First-principles data

With r2SCAN, we obtain for WTi3O8 [Cmmm, orthorhombic] a largest on-site spin moment of 0.384 μ_B.

With PBEsol, we obtain for the (110) facet of Pb2SSe [P2/m, monoclinic] (7.4-Å-thick slab) an ionization energy of 5.04 eV.

With PBE0@PBE, we obtain for double perovskite Ba2CaMoO6 a theoretical minimum direct energy gap of 4.695 eV.

With PBE, we obtain for LiPbOI [C2/m, monoclinic] a bulk modulus of 17 GPa.

With AM05, we obtain for a neutral Al-on-Ag antisite defect in AgAl6 [C2/m, monoclinic] (28-atom cell, Al-rich growth conditions) (remark: doubtful: it includes the strain energy of another functional's geometry) a formation enthalpy of -0.09 eV.

Calculations on a sheet of TaW3S8 [Cm] (2 layers) with r2SCAN+rVV10 yield a work function of 5.88 eV.

Calculations on the (100) surface of GaSb [I-4m2] (13.9 Å film) with RPBE+D3 (remark: doubtful: it includes the strain energy of another functional's geometry) yield a specific surface energy of 0.61 J m⁻².

With PBEsol, we obtain for the (11-20) facet of BaZrS3 [P3m1, trigonal] (8.9-Å-thick slab) an average distance from each atom to its closest neighbor of 2.556 angstrom, a slab thickness between the outermost nuclei of 8.077 angstrom and a minimum interatomic distance of 2.373 angstrom.

Calculations on ZnCdNi4O8 [F-43m] with HSE06 yield a magnetic moment per atom of 0.29 Bohr magnetons per atom.

With optB88-vdW, we obtain for a Bi atom occupying a Mo lattice site in TaMoSe4 [P-6m2, hexagonal] (on 1 of 4 sublattice sites) (remark: doubtful) a N(E) within ~0.4 eV of E_F of 0.573 states/eV per atom.

With PBEsol, we obtain for TiTaGe2Si2 [F222, orthorhombic] a N(E) within ~0.2 eV of E_F of 0.290 states/eV per atom.

Calculations on Pt2GeSi [Pmn21, orthorhombic] with PBEsol yield a mass per unit volume of 13.12 g/cm3, an average distance from each atom to its closest neighbor of 2.457 angstrom, a unit-cell parameter a of 3.631 angstrom, a cell length b of 5.705 angstrom, a c-axis lattice parameter of 5.998 angstrom and a mean bond length at the Pt site for 10-fold coordination of 2.703 angstrom.

With r2SCAN, we obtain for the (100) surface of VRuN [I-4m2] (10.1 Å film) a theoretical E_g of 0.00 eV.

Calculations on the (001) facet of rocksalt InN [Fm-3m, cubic] (9.3-Å-thick slab) with revPBE+D3(BJ) yield a work function of 4.10 eV.

With r2SCANh, we obtain for a N atom occupying an O lattice site in BiGaO3 [R3c, rhombohedral] (dopant: N, 16.7%) a theoretical widest DOS gap near the Fermi level E_F of 2.030 eV, a theoretical electronic gap between occupied and empty levels of 1.260 eV, a total spin moment per cell of 1 μ_B and a largest on-site spin moment of 0.516 μ_B.

Calculations on Te substituting for Se (site 2 of 4) in RbKSe3 [P1] (1 in 18) with PBE+D3 yield a theoretical widest DOS gap near the Fermi level E_F of 0.649 eV and a theoretical electronic gap between occupied and empty levels of 0.649 eV.

With SevenNet-l3i5 (machine-learned potential), we obtain for neutral interstitial O in InGa3S4 [P3m1, trigonal] (relative to the pure elements, supercell of 32 atoms) (remark: doubtful: it includes the strain energy of another functional's geometry) a formation enthalpy of -1.81 eV.

With PBE, we obtain for a neutral C vacancy in Hf2TiCN2 [P-3m1] (24-atom cell, from the pure elements) a formation enthalpy of 1.89 eV.

With PBE+D3(BJ), we obtain for Cu substituting for Cd in Cd3ZnS4 [P-43m] (1 in 12) a theoretical widest DOS gap near the Fermi level E_F of 1.369 eV and a theoretical electronic gap between occupied and empty levels of 0.000 eV.

Calculations on the (100) facet of MgZnO2 [Pmn21, orthorhombic] (8.2-Å-thick slab) with rigid-ion Morse (force field) yield a specific surface energy of 1.27 J m⁻².

In experiments on PbTe (Fm-3m), the ionisation energy is 4.9 eV (photoemission threshold). Calculations on the (110) facet of altaite (PbTe) (9.3-Å-thick slab) with PBE yield an ionization energy of 4.79 eV.

With PBE, we obtain for a Te atom occupying a Sb lattice site (site 1 of 4) in In2PSb [Pmm2, orthorhombic] (dopant: Te, 12.5%) a unit-cell parameter a of 4.477 angstrom, a cell length b of 4.467 angstrom, a c-axis lattice parameter of 25.23 angstrom, an average of the 4 shortest interatomic distances from the doping site of 2.939 angstrom and a per-atom volume change ΔV/V_0 of 0.936 %.

With r2SCAN, we obtain for a neutral In monovacancy (site 2 of 3) in InAlAs2 [P1, triclinic] (relative to the pure elements, supercell of 24 atoms) a formation enthalpy of 3.80 eV.

With MS2, we obtain for a neutral Co self-interstitial in Ru3CoAl6 [P3m1, trigonal] (simulation box of 30 atoms) a N(E) within ~0.4 eV of E_F of 0.511 states/eV per atom.

Calculations on a neutral Al vacancy (site 2 of 2) in dhcp Al [P63/mmc] (48-atom cell, from the pure elements) with LDA (remark: doubtful: it includes the strain energy of another functional's geometry) yield a formation enthalpy of 0.72 eV.

Calculations on the (11-20) facet of ZrTiGe2 [P-6m2, hexagonal] (5.9-Å-thick slab) with PBE yield an average distance from each atom to its closest neighbor of 2.573 angstrom, a slab thickness between the outermost nuclei of 4.529 angstrom and a minimum interatomic distance of 2.492 angstrom.

Calculations on CaSc2Te2Se2 [P2/m] with HSE06 yield a theoretical E_g of 1.20 eV.

With PBE, we obtain for Sr2HfRuO6 [I4/m, tetragonal] (remark: doubtful: it includes the strain energy of another functional's geometry) a formation energy of -2.51 eV atom⁻¹.

Calculations on Fe2Pt3PdNi2 [Cmmm, orthorhombic] with PBE yield a N(E) within ~0.4 eV of E_F of 0.921 states/eV per atom, a spin polarization around the Fermi energy of -49.35 % and a largest on-site spin moment of 3.220 μ_B.

With rSCAN, we obtain for Mg3P2 [Pn-3m] a m_e* of 0.31 m_e.

With PBE, we obtain for the (001) facet of B31 MnP (5.8-Å-thick slab) a magnetic moment per atom of 1.06 Bohr magnetons per atom.

Calculations on LiH2OCl [Cmcm] with HSE06@PBE yield a theoretical E_g of 7.08 eV.